Simulation summary

r2SCAN+rVV10 gives an adsorbed molybdenum cluster of 4 atoms on clean IrO2(110) (most stable flat-lying geometry) (remark: may include a change of the surface itself; the thin slab distorts) a closest Mo···Mo contact within the cluster of 2.21 Å, a distance to the nearest surface O atom of 2.00 Å, a Q_Bader of the cluster of 3.25 e, a sum of the Hirshfeld spin moments of the cluster atoms of 0.6 μ_B and a cluster–substrate binding energy excluding the relaxation of the detached cluster (positive = bound) of 14.83 eV.